Calculated properties

1. Mo [Im-3m], substitutional Ti (Mo site) at the mixed-character 1/2⟨111⟩ dislocation with 71° between line and Burgers vector, b = 1/2⟨111⟩, line direction ⟨111⟩, slip plane (110), defect spacing of 8.1 Å along the line: RPBE on PBEsol geometries (remark: the same calculation in r2SCAN missed its lab check in other metals; only the best place tried, as it's hardly bound or is repelled) binding energy to the dislocation (positive if they attract) 0.02 eV
2. the gas-phase dissociative ionization e⁻ + OsBr4 → OsBr3 + Br⁺ + 2 e⁻: r2SCAN-D4//ωB97X-D3(BJ) (remark: not checked against measurements; a ground state's spin is unsure) thermochemical threshold energy at 0 K 14.56 eV